Calculated properties

Bi10Se3 (R-3m) by r2SCAN+rVV10 -> mass density 9.02 g cm⁻³, energy relative to competing phases 8 meV per atom, atomization energy per atom 2.72 eV per atom, DOS(E$_{F}$) 0.07 per eV per atom
Ca1 Ga3 Ni2 (Cmcm) by DFT (r2SCAN) -> mass density 6.28 g cm⁻³, energy relative to competing phases -24 meV per atom, atomization energy per atom 3.83 eV per atom, DOS(E$_{F}$) 0.48 per eV per atom
As1 Au1 O4 (C2/c) by DFT (r2SCAN) -> mass density 6.06 g cm⁻³, energy relative to competing phases -45 meV per atom, atomization energy per atom 3.75 eV per atom
As2 Na2 S6 Sn1 (P$\bar{3}$) by r2SCAN+rVV10 -> mass density 3.44 g cm⁻³, energy relative to competing phases 3 meV per atom, atomization energy per atom 3.41 eV per atom
MoFe2B4 (Immm) by DFT (r2SCAN) -> mass density 7.11 g cm⁻³, energy relative to competing phases 30 meV per atom, atomization energy per atom 5.99 eV per atom, DOS(E$_{F}$) 0.31 per eV per atom
Mn4 O8 Sr1 (C2/m) by r2SCAN+U -> mass density 3.99 g cm⁻³, energy relative to competing phases 28 meV per atom
TiPdGe (Pnma) by DFT (r2SCAN) -> mass density 8.12 g cm⁻³, energy relative to competing phases -77 meV per atom, atomization energy per atom 4.96 eV per atom, DOS(E$_{F}$) 0.11 per eV per atom
Al2SnGeS6 (Fdd2) by r2SCAN+rVV10 -> mass density 3.10 g cm⁻³, energy relative to competing phases 47 meV per atom, atomization energy per atom 4.16 eV per atom
antiperovskite Mn3ZnN (Pm-3m) by DFT (r2SCAN) -> mass density 6.62 g cm⁻³, energy relative to competing phases -32 meV per atom, atomization energy per atom 3.56 eV per atom, DOS(E$_{F}$) 0.37 per eV per atom
As1 Te2 (P$\bar{3}$m1) by rev-vdW-DF2 -> mass density 6.35 g cm⁻³, energy relative to competing phases 12 meV per atom
Li2 Mg1 Se4 Sn1 (I$\bar{4}$) by DFT (r2SCAN) -> mass density 3.80 g cm⁻³, energy relative to competing phases -13 meV per atom, atomization energy per atom 3.38 eV per atom; vs experimental value: Li2 Mg1 Se4 Sn1 (orthorhombic): density = 3.867 g/cm³ (calculated from X-ray cell)
B10 Ba2 O17 (P$\bar{1}$) by DFT (r2SCAN) -> mass density 3.47 g cm⁻³, energy relative to competing phases -2 meV per atom, atomization energy per atom 6.71 eV per atom